Calculated properties

Crystal, System, Theory, Remark, "Calculated centroid of the majority-spin V d-derived in-gap level, measured from the valence band maximum [eV]", Calculated lower edge of the majority-spin in-gap V d band relative to the VBM [eV], Calculated upper band edge of the in-gap V d level (majority spin) above the VB edge [eV], Filling of the majority-spin vanadium d level in the gap [%], V weight of the majority-spin V d level in the band gap [%]
"V-doped InGaZnO4 (R3m, 11.1% of Zn sites substituted, 1.4×10²¹ cm⁻³)", "crystal with Ga and Zn in separate layers, periodic array of neutral dopants, at the undoped r2SCAN lattice, no spin-orbit coupling", LAK on r2SCAN geometries, not checked against measurements, 1.93, 1.92, 1.94, 100, 83
"cubic SiC (3C, F-43m) with 3.12% of the silicon atoms replaced by vanadium (1.5×10²¹ cm⁻³)", "periodic array of neutral dopants, at the undoped r2SCAN lattice, site symmetry -42m, no spin-orbit coupling", r2SCAN meta-GGA, "not checked against measurements; another form is close in energy, and other methods may prefer it", 1.28, 1.19, 1.35, 100, 82